Calculated properties

crystal  space group  theory  fraction of hole scattering due to polar phonons in the pure crystal at 900 K [%]  thermoelectric power factor (PF) anisotropy ratio, best/worst axis, with hole doping optimized for the best axis (AMSET, T = 900 K)  (S²σ)_max for hole doping along the highest-PF axis (AMSET, T = 900 K) [μW/(cm K²)]  p-type conductivity at p = 10¹⁹ cm⁻³ and 900 K (AMSET) [S/cm]  hole drift mobility μ computed using AMSET at a carrier density of 10¹⁹ cm⁻³ and 900 K [cm²/(V s)]
Cd2Te3Zn  #9  AMSET without the carriers' screening of phonons (r2SCAN's bands fitted to HSE06's, with spin-orbit coupling)  91  1.1  15.3  25  15